DFT results

Within r2SCAN, from the elastic constants, GeO4Tc (space group Cmmm) is found to have a polycrystalline longitudinal sound velocity of 7.96 km s⁻¹, a shear-wave speed in the polycrystal of 4.27 km s⁻¹ and a ΘD (elastic) of 630 K.
Within r2SCAN, from the elastic constants, monoclinic ZrO2 (space group P21/c) is found to have a polycrystalline longitudinal sound velocity of 7.34 km s⁻¹, a shear-wave speed in the polycrystal of 3.98 km s⁻¹ and a ΘD (elastic) of 574 K. In experiments on ZrO2 (phase not stated), the longitudinal speed of sound is 7020 m/s (ceramic, sample density 5.70 g/cm3) and the transverse speed of sound is 3660 m/s (ceramic, sample density 5.70 g/cm3).